Computed values

compound & symmetry & case & theory & result \\
\hline
CsBrF$_2$ & Pnnm & - & GGA-PBEsol & frequency of the lowest Γ-point optical mode (negative values denote imaginary frequencies) 24.99 1/cm; orientationally averaged electronic relative permittivity ε$_r$,∞ 2.380; n$_∞$ (orientational average) 1.543 \\
Mo2Cr3Fe & R-3m & -1.5% uniaxial strain along [11-20] & r2SCAN meta-GGA & frequency of the lowest Γ-point optical mode (negative values denote imaginary frequencies) 125.8 1/cm \\
CaScGe2 & Amm2 & - & GGA-PBEsol & bulk elastic modulus 70 GPa \\
Be4Zn4S7Se & P3m1 & - & GGA-PBEsol & second-order elastic constant C$_{13}$ 44.98 GPa; second-order elastic constant C$_{33}$ 182.0 GPa; second-order elastic constant C$_{44}$ 37.60 GPa; ν$_H$ 0.278; longitudinal wave speed c$_L$ in a polycrystal 6.229 km/s; polycrystalline transverse sound velocity 3.457 km/s \\
CsSbTe$_2$ & R3m & - & GW (G0W0 from HSE06) & calculated energy band gap 1.4 eV \\
Nb$_2$Pt & I4/mcm & -0.8% biaxial strain in the (001) plane & r2SCAN meta-GGA & a-axis lattice constant 6.340 Å; cell parameter along the c axis 5.231 Å; density 12.03 g/cc; mean distance to the closest neighbouring atom 2.692 Å; shortest Nb–neighbor distance in the first coordination shell 2.731 Å; longest Nb–X distance (X = first-shell neighbor) 2.739 Å \\
SbAsO$_4$ & I4$_1$/a & - & HSE06 hybrid DFT & calculated energy band gap 3.5 eV \\
MgAl$_2$TiO$_6$ & R3 & - & rigid-ion Morse (force field) & bulk elastic modulus 212 GPa \\